Calculated properties

* Ga₃InP₄ (space group P4̄3m, #215), fixed InGa₃As₄ cell: PET-OMat-S+D3(BJ) (machine-learned potential) lowest zone-center optical phonon frequency (negative if imaginary) 82.60 1/cm
* ZnHgSe₂ (space group P4̄m2, #115): DFT (LDA) lowest zone-center optical phonon frequency (negative if imaginary) 36.58 1/cm